DFT results

Compound	System	Method	Remark	Result
porous organosilicate glass (SiCOH) with a CH3:Si ratio of 2:3 (Si27C18O45H54 model)	one H2O molecule, at one cell's bottleneck, centred 2.07 Å from the nearest atom of the undisturbed glass, closest contact H to O 1.98 Å	r²SCAN on r²SCAN+rVV10 geometries	the same calculation in r2SCAN+rVV10 missed its lab check on average over such films; the glass is a bond-switching model	barrier to permeation (highest point of the easiest path through the glass, relative to the free gas) -0.21 eV; barrier to diffusion (highest point of the easiest path through the glass, relative to the lowest site) 0.12 eV
densified glassy SiO2	one HF molecule, at one cell's bottleneck, in a ring of 10 Si and 10 O atoms, centred 1.9 Å from the nearest atom of the undisturbed glass, closest contact H to O 1.55 Å	r²SCAN+rVV10	not checked against measurements; the glass is a bond-switching model; a lower path may be missing	barrier to permeation (highest point of the easiest path through the glass, relative to the free gas) 0.53 eV; barrier to diffusion (highest point of the easiest path through the glass, relative to the lowest site) 0.99 eV; zero-point correction to the barrier to permeation 0.09 eV